crystal & space group & system & functional & remark & result \\
\hline
zirconium(IV) silicate & I41/amd & F in an interstitial position & r2SCAN with HSE06 band edges & a lower state may be missing & zero phonon line (electron capture at charge 0) 4.71 eV; relaxation energy (electron capture at charge 0) 1.98 eV; mean phonon energy (electron capture at charge 0) 69 meV; lower bound on the Huang Rhys factor (electron capture at charge 0) 28.7; classical barrier to nonradiative capture (electron capture at charge 0) 0.94 eV; emission width at 300 K (electron capture at charge 0) 0.93 eV \\
ferroelectric LiNbO3 & R3c & Rh on Li's site & r2SCAN with HSE06 band edges & - & zero phonon line (electron capture at charge +3) 3.27 eV; relaxation energy (electron capture at charge +3) 0.75 eV; mean phonon energy (electron capture at charge +3) 72 meV; lower bound on the Huang Rhys factor (electron capture at charge +3) 10.4; classical barrier to nonradiative capture (electron capture at charge +3) 2.11 eV; emission width at 300 K (electron capture at charge +3) 0.58 eV \\
InAl3As4 & P-43m & Ta substituting for In, chemically ordered alloy & DD-RSH-CAM & - & zero phonon line (electron capture at charge +1) 1.31 eV; relaxation energy (electron capture at charge +1) 0.13 eV; mean phonon energy (electron capture at charge +1) 35 meV; lower bound on the Huang Rhys factor (electron capture at charge +1) 3.8; classical barrier to nonradiative capture (electron capture at charge +1) 2.62 eV; emission peak if radiative (electron capture at charge +1) 1.18 eV \\
polar orthorhombic hafnium(IV) oxide & Pca21 & Mn in an interstitial position & DD-RSH-CAM & a lower state may be missing; this method missed its lab check on levels & zero phonon line (electron capture at charge +3) 4.38 eV; relaxation energy (electron capture at charge +3) 1.68 eV; mean phonon energy (electron capture at charge +3) 80 meV; lower bound on the Huang Rhys factor (electron capture at charge +3) 21.1; classical barrier to nonradiative capture (electron capture at charge +3) 1.09 eV; emission peak if radiative (electron capture at charge +3) 2.70 eV \\
lead zirconate titanate 50/50 & R3m & Ru substituting for Zr & DD-RSH-CAM & - & zero phonon line (hole capture at charge -1) 2.23 eV; relaxation energy (hole capture at charge -1) 0.94 eV; mean phonon energy (hole capture at charge -1) 69 meV; classical barrier to nonradiative capture (hole capture at charge -1) 0.44 eV; emission peak if radiative (hole capture at charge -1) 1.29 eV; emission width at 300 K (hole capture at charge -1) 0.64 eV \\
aluminium antimonide & - & Au substituting for Al & r2SCAN+rVV10 with HSE06 band edges & - & zero phonon line (hole capture at charge -2) 1.00 eV; relaxation energy (hole capture at charge -2) 0.10 eV; mean phonon energy (hole capture at charge -2) 30 meV; lower bound on the Huang Rhys factor (hole capture at charge -2) 3.4; classical barrier to nonradiative capture (hole capture at charge -2) 1.99 eV; emission width at 300 K (hole capture at charge -2) 0.18 eV \\
Mg3CdTe4 & P-43m & Nb substituting for Cd, chemically ordered alloy & HSE06 & - & zero phonon line (hole capture at charge 0) 1.85 eV; relaxation energy (hole capture at charge 0) 0.29 eV; mean phonon energy (hole capture at charge 0) 24 meV; lower bound on the Huang Rhys factor (hole capture at charge 0) 12.0; classical barrier to nonradiative capture (hole capture at charge 0) 2.07 eV; emission peak if radiative (hole capture at charge 0) 1.56 eV \\
zinc-blende boron monophosphide & - & Rh substituting for B & r2SCAN with HSE06 band edges & not converged with the cell's size & zero phonon line (hole capture at charge 0) 0.98 eV; relaxation energy (hole capture at charge 0) 0.32 eV; mean phonon energy (hole capture at charge 0) 38 meV; lower bound on the Huang Rhys factor (hole capture at charge 0) 8.3; classical barrier to nonradiative capture (hole capture at charge 0) 0.34 eV; emission width at 300 K (hole capture at charge 0) 0.33 eV \\
cristobalite-like germanium(IV) selenide & I-42d & Ta in an interstitial position & DD-RSH-CAM & a lower state may be missing; a charge may not be stable; this method missed its lab check on levels & zero phonon line (electron capture at charge +2) 1.48 eV; relaxation energy (electron capture at charge +2) 0.19 eV; emission peak if radiative (electron capture at charge +2) 1.29 eV; emission width at 300 K (electron capture at charge +2) 0.24 eV \\
cubic dysprosium sesquioxide & - & Re substituting for Dy, Wyckoff 8a site, 6-fold coordinated by O, mean neighbour distance 2.28 Å & r2SCAN with HSE06 band edges & - & zero phonon line (electron capture at charge +2) 3.11 eV; relaxation energy (electron capture at charge +2) 0.92 eV; mean phonon energy (electron capture at charge +2) 75 meV; lower bound on the Huang Rhys factor (electron capture at charge +2) 12.2; classical barrier to nonradiative capture (electron capture at charge +2) 1.31 eV; emission width at 300 K (electron capture at charge +2) 0.65 eV \\
FeSi-type RuSi & P213 & interstitial Pt & HSE06 & an unsure finite-size correction; a lower state may be missing; a charge may not be stable; this method missed its lab check on levels & zero phonon line (electron capture at charge 0) 0.39 eV; relaxation energy (electron capture at charge 0) 0.08 eV; emission peak if radiative (electron capture at charge 0) 0.31 eV; emission width at 300 K (electron capture at charge 0) 0.15 eV \\
tetragonal PbTiO3 & P4mm & Re on Ti's site & HSE06 & - & zero phonon line (hole capture at charge +1) 1.67 eV; relaxation energy (hole capture at charge +1) 0.92 eV; mean phonon energy (hole capture at charge +1) 85 meV; lower bound on the Huang Rhys factor (hole capture at charge +1) 10.8; classical barrier to nonradiative capture (hole capture at charge +1) 0.15 eV; emission peak if radiative (hole capture at charge +1) 0.75 eV \\
YAl3N4 & Cm & Pt on Al's site, an ordered alloy, on the 2a site with 4 N neighbours at a mean 1.95 Å & HSE06 & - & zero phonon line (electron capture at charge 0) 1.91 eV; relaxation energy (electron capture at charge 0) 0.93 eV; mean phonon energy (electron capture at charge 0) 51 meV; classical barrier to nonradiative capture (electron capture at charge 0) 0.26 eV; emission peak if radiative (electron capture at charge 0) 0.98 eV; emission width at 300 K (electron capture at charge 0) 0.59 eV \\
Ge4Se3S & P-1 & N substituting for S, chemically ordered alloy & DD-RSH-CAM & may be too deep; a lower state may be missing; this method missed its lab check on levels & zero phonon line (electron capture at charge 0) 1.24 eV; relaxation energy (electron capture at charge 0) 0.28 eV; mean phonon energy (electron capture at charge 0) 36 meV; lower bound on the Huang Rhys factor (electron capture at charge 0) 7.9; classical barrier to nonradiative capture (electron capture at charge 0) 0.81 eV; emission peak if radiative (electron capture at charge 0) 0.96 eV \\
Al8SbAs7 & F-43m & Pb substituting for Al, ordered alloy, 16e site, CN = 4 (As), mean bond 2.48 Å & r2SCAN with HSE06 band edges & this method missed its lab check on levels & zero phonon line (hole capture at charge 0) 1.15 eV; relaxation energy (hole capture at charge 0) 0.16 eV; mean phonon energy (hole capture at charge 0) 31 meV; lower bound on the Huang Rhys factor (hole capture at charge 0) 5.3; classical barrier to nonradiative capture (hole capture at charge 0) 1.49 eV; emission width at 300 K (hole capture at charge 0) 0.23 eV \\
rhombohedral yttrium oxide fluoride & R-3m & Ag substituting for Y & HSE06 & - & zero phonon line (electron capture at charge -1) 4.13 eV; relaxation energy (electron capture at charge -1) 1.33 eV; mean phonon energy (electron capture at charge -1) 58 meV; lower bound on the Huang Rhys factor (electron capture at charge -1) 23.0; classical barrier to nonradiative capture (electron capture at charge -1) 1.47 eV; emission peak if radiative (electron capture at charge -1) 2.80 eV \\
Al4Sb3As & P-43m & interstitial W, an ordered alloy & DD-RSH-CAM & a lower state may be missing; this method missed its lab check on levels & zero phonon line (hole capture at charge 0) 0.78 eV; relaxation energy (hole capture at charge 0) 0.11 eV; mean phonon energy (hole capture at charge 0) 36 meV; lower bound on the Huang Rhys factor (hole capture at charge 0) 3.1; classical barrier to nonradiative capture (hole capture at charge 0) 1.00 eV; emission peak if radiative (hole capture at charge 0) 0.67 eV \\
CuAu-ordered GaAlAs2 & - & Ni in an interstitial position, chemically ordered alloy & r2SCAN with HSE06 band edges & a lower state may be missing & zero phonon line (electron capture at charge +1) 1.41 eV; relaxation energy (electron capture at charge +1) 0.14 eV; mean phonon energy (electron capture at charge +1) 31 meV; lower bound on the Huang Rhys factor (electron capture at charge +1) 4.4; classical barrier to nonradiative capture (electron capture at charge +1) 2.98 eV; emission width at 300 K (electron capture at charge +1) 0.21 eV \\
rhombohedral dibismuth tritelluride & - & B substituting for Te, at the 6c lattice site, which has 3 bismuth and 2 tellurium atoms as neighbours (mean distance 3.36 Å) & r2SCAN+rVV10 with HSE06 band edges & this method missed its lab check on levels & zero phonon line (electron capture at charge +4) 0.45 eV \\
tetragonal barium metatitanate & P4mm & Ir substituting for Ti & HSE06 & the perfect host is probably unstable at 0 K; a charge may not be stable & zero phonon line (electron capture at charge +1) 1.69 eV; relaxation energy (electron capture at charge +1) 0.90 eV; mean phonon energy (electron capture at charge +1) 79 meV; lower bound on the Huang Rhys factor (electron capture at charge +1) 11.3; classical barrier to nonradiative capture (electron capture at charge +1) 0.18 eV; emission peak if radiative (electron capture at charge +1) 0.80 eV \\
inverse spinel dizinc stannate & P4122 & Ba substituting for Sn & DD-RSH-CAM & - & zero phonon line (hole capture at charge -1) 2.63 eV; relaxation energy (hole capture at charge -1) 1.11 eV; mean phonon energy (hole capture at charge -1) 46 meV; lower bound on the Huang Rhys factor (hole capture at charge -1) 24.0; classical barrier to nonradiative capture (hole capture at charge -1) 0.52 eV; emission peak if radiative (hole capture at charge -1) 1.52 eV \\
YAG (yttrium aluminium garnet) & Ia-3d & Au substituting for Y & DD-RSH-CAM & - & zero phonon line (hole capture at charge -2) 4.58 eV; relaxation energy (hole capture at charge -2) 1.38 eV; mean phonon energy (hole capture at charge -2) 56 meV; lower bound on the Huang Rhys factor (hole capture at charge -2) 24.4; classical barrier to nonradiative capture (hole capture at charge -2) 1.86 eV; emission peak if radiative (hole capture at charge -2) 3.20 eV \\
GaAl7N8 & Cm & Ce on Ga's site, an ordered alloy & r2SCAN with HSE06 band edges & not checked against measurements & zero phonon line (hole capture at charge 0) 2.92 eV; relaxation energy (hole capture at charge 0) 0.54 eV; mean phonon energy (hole capture at charge 0) 85 meV; lower bound on the Huang Rhys factor (hole capture at charge 0) 6.4; classical barrier to nonradiative capture (hole capture at charge 0) 2.58 eV; emission width at 300 K (hole capture at charge 0) 0.53 eV \\
paratellurite (tellurium(IV) oxide) & - & Ir substituting for Te & HSE06 & - & zero phonon line (electron capture at charge 0) 2.52 eV; relaxation energy (electron capture at charge 0) 1.01 eV; mean phonon energy (electron capture at charge 0) 68 meV; lower bound on the Huang Rhys factor (electron capture at charge 0) 14.8; classical barrier to nonradiative capture (electron capture at charge 0) 0.56 eV; emission peak if radiative (electron capture at charge 0) 1.50 eV \\
MgZnSe2 & P-4m2 & P substituting for Mg, chemically ordered alloy & r2SCAN+rVV10 with HSE06 band edges & - & zero phonon line (hole capture at charge 0) 1.76 eV; relaxation energy (hole capture at charge 0) 0.88 eV; mean phonon energy (hole capture at charge 0) 12 meV; lower bound on the Huang Rhys factor (hole capture at charge 0) 70.2; classical barrier to nonradiative capture (hole capture at charge 0) 0.22 eV; emission width at 300 K (hole capture at charge 0) 0.51 eV \\
silicon carbodiimide nitride & Aea2 & Bi substituting for Si & DD-RSH-CAM & this method missed its lab check on levels & zero phonon line (electron capture at charge 0) 4.98 eV; relaxation energy (electron capture at charge 0) 0.75 eV; mean phonon energy (electron capture at charge 0) 104 meV; classical barrier to nonradiative capture (electron capture at charge 0) 5.96 eV; emission peak if radiative (electron capture at charge 0) 4.23 eV; emission width at 300 K (electron capture at charge 0) 0.67 eV \\
MgZn7Se8 & F-43m & Sn substituting for Se, ordered alloy, 16e site, CN = 4 (Zn), mean bond 2.47 Å & HSE06 & - & zero phonon line (electron capture at charge +1) 1.25 eV; relaxation energy (electron capture at charge +1) 0.48 eV; mean phonon energy (electron capture at charge +1) 21 meV; lower bound on the Huang Rhys factor (electron capture at charge +1) 22.9; classical barrier to nonradiative capture (electron capture at charge +1) 0.31 eV; emission peak if radiative (electron capture at charge +1) 0.77 eV \\
InAl3P4 & P-43m & Li substituting for In, chemically ordered alloy & HSE06 & - & zero phonon line (electron capture at charge -1) 1.53 eV; relaxation energy (electron capture at charge -1) 0.41 eV; mean phonon energy (electron capture at charge -1) 38 meV; lower bound on the Huang Rhys factor (electron capture at charge -1) 10.8; classical barrier to nonradiative capture (electron capture at charge -1) 0.76 eV; emission peak if radiative (electron capture at charge -1) 1.12 eV \\
alpha-quartz silicon(IV) oxide & - & P in an interstitial position & r2SCAN with HSE06 band edges & a lower state may be missing & zero phonon line (electron capture at charge +1) 4.57 eV; relaxation energy (electron capture at charge +1) 3.07 eV; mean phonon energy (electron capture at charge +1) 58 meV; classical barrier to nonradiative capture (electron capture at charge +1) 0.18 eV; emission width at 300 K (electron capture at charge +1) 1.11 eV \\
diarsenic triselenide & C2/m & Co in an interstitial position & r2SCAN+rVV10 with HSE06 band edges & a lower state may be missing; a charge may not be stable; this method missed its lab check on levels & zero phonon line (hole capture at charge 0) 0.81 eV; relaxation energy (hole capture at charge 0) 0.42 eV \\
luzonite-type Ga3AlAs4 & - & Au substituting for Ga, chemically ordered alloy & HSE06 & - & zero phonon line (electron capture at charge -1) 0.86 eV; relaxation energy (electron capture at charge -1) 0.18 eV; mean phonon energy (electron capture at charge -1) 24 meV; lower bound on the Huang Rhys factor (electron capture at charge -1) 7.6; classical barrier to nonradiative capture (electron capture at charge -1) 0.66 eV; emission peak if radiative (electron capture at charge -1) 0.69 eV \\
wurtzite cadmium monosulfide & P63mc & vanadium substituting for Cd & r2SCAN+rVV10 with HSE06 band edges & this method missed its lab check on levels & zero phonon line (hole capture at charge 0) 1.92 eV; relaxation energy (hole capture at charge 0) 0.37 eV; mean phonon energy (hole capture at charge 0) 32 meV; lower bound on the Huang Rhys factor (hole capture at charge 0) 11.3; classical barrier to nonradiative capture (hole capture at charge 0) 1.65 eV; emission width at 300 K (hole capture at charge 0) 0.34 eV \\